near-interfacial C_i defect in the SiO2-on-4H-SiC(1-100) structure, 0.6 Å into amorphous SiO2 from interface 2, bonded to 1 O + 1 Si at charge +2 and to 3 Si at charge -2
functional: TASK
remark: one site in one model; the same calculation in HSE06 missed its lab check
(+1/0) charge transition level above the VBM of 4H-SiC: 0.51 eV